VTeS (space group P2/m, no. 10), magnetic ordering: ferromagnetic / r2SCAN / net moment: 0.34 μB per atom
chromium monoarsenide (space group I4$_1$md, no. 109) / MS1 / net moment: 1.50 μB per atom [experiment: CrAs (zincblende, F-43m): saturation moment per atom = 1.5 μB (film, 300 K, epitaxial on GaAs(001), field in plane, SQUID magnetometry)]
NaRuO$_3$ (space group P2$_1$/m, no. 11) / r2SCAN+SOC / net moment: 0.20 μB per atom
La$_3$FeO$_6$ (space group Cmc2$_1$, no. 36) / TASK / net moment: 0.50 μB per atom
Co$_3$B$_2$ (space group Imma, no. 74) / PBEsol / net moment: 0.05 μB per atom
Ni$_4$P$_2$O$_9$ (space group Pnma, no. 62) / PBEsol+U / net moment: 0.53 μB per atom
NaNdO$_2$ (space group R-3m, no. 166), 3 GPa / optPBE-vdW / net moment: 0.75 μB per atom
CoAu$_7$ (space group I4/mmm, no. 139), keeping the CoPd$_7$ lattice / PBEsol / net moment: 0.17 μB per atom
VPd6In (space group P4/mmm), at 2.5 GPa / PBEsol / net moment: 0.02 μB per atom
Fe3PtPdNi7 (space group Pmmm) / LDA / net moment: 1.13 μB per atom
Na$_2$VS$_2$F (space group C2/m, no. 12), shear strain of +3.38% between the [010] and [100] directions / LDA / net moment: 0.00 μB per atom
KRuBi$_2$O$_6$ (space group R3, no. 146) / HSE06 / net moment: 0.30 μB per atom
Sr2RuZrO6 (space group P4/mmm) / r2SCAN / net moment: 0.21 μB per atom
Fe$_2$Co$_9$Pd (space group P3m1, no. 156) / r2SCAN / net moment: 1.77 μB per atom
cubic Laves phase PuNi$_2$ / WC / net moment: 1.69 μB per atom
PuB12 (space group Fm-3m), +3% uniaxial strain along [001], other dimensions held / r2SCAN / net moment: 0.35 μB per atom